Simulation summary

Q: What does r2SCAN+rVV10 give for a surface Ir atom (bonded to H and 9 Ir, and to Al of the adsorbate; 0.1 Å above the adsorbate-free surface's top heavy atom; one of 3 alike) beside reacted AlH3(NMe3) (split into C3H9AlN (on Ir) and 3 × H (on Ir)) on clean Ir(111) (areal coverage of 0.98 per square nanometer) (remark: other products may be lower)?
A: The length of the Ir–H bond is 1.63 Å, the d_min(Ir–Ir) is 2.65 Å, the d_max(Ir–Ir) is 2.92 Å and the Ir–Al(ads) bond length is 2.38 Å.